Simulation summary

| Formula | Space group | Functional | Hill-averaged shear modulus GH [GPa] | E_VRH [GPa] | Maximum zone-centre phonon frequency ω_max of the modelled cell [cm⁻¹] | Ca4Zn–La4Zn mixing energy (I4/mmm endmembers as reference) [meV per atom] | Hill-averaged Poisson ratio | Isotropic aggregate VP [km/s] |
|---|---|---|---|---|---|---|---|---|
| orthorhombic Ca7LaZn2 | Amm2 | SevenNet-0 (machine-learned potential) | 9.15 | 23.99 | 151.2 | 25.22 | 0.311 | 3.566 |